DFT results

Crystal & Space group & Case & Method & Result \\
\hline
Mg4Rh8AlSi3 & Pm-3m & - & DFT-PBEsol & formation energy per atom -0.81 eV atom⁻¹ \\
(11-20) VCrRbCl6 surface & P312 & 6.2 Å thick film & DFT (LDA) & CBM depth below vacuum 5.11 eV \\
(11-20) PrKO2 surface & R-3m & 3.6 Å thick film & DFT-r2SCAN & E_vac − E_VBM 1.71 eV \\
Al4PAs3 & P-4m2 & Cd substituting for Al (next to 4 As), 1 in 16 & DFT-r2SCAN & substitutional energy 1.75 eV \\
(110) AgScY2 surface & P4/mmm & 7.4 Å thick film & r2SCAN+rVV10 & γ_surf 1.13 J m-2 \\
Sn2Ga3NiY3 & P31m & neutral vacant Sn site, simulation box of 27 atoms & r2SCAN+SOC & near-Fermi-level density of states (DOS, window half-width ≈ 0.4 eV) 0.465 states/eV per atom \\
germanium telluride (GeTe) & - & two-dimensional structure & DFT (LDA) & calculated max. energy gap near EF 1.738 eV; calculated gap between the highest occupied and lowest unoccupied levels 1.738 eV \\
ZnHf2Si & P2_1/m & - & BEEF-vdW & calculated band-gap energy 0.00 eV \\